Calculated properties

When ScSiTe₃ [R-3] is calculated with diffusion Monte Carlo on cohesion (with LDA's fixed nodes), the DMC cohesive energy is 3.92 eV/atom.